{"formula": "SiGe (001) covered by CoSi", "xc": "r²SCAN with HSE06 band edges", "n-type barrier height [eV]": 0.811, "p-type barrier height [eV]": 0.223}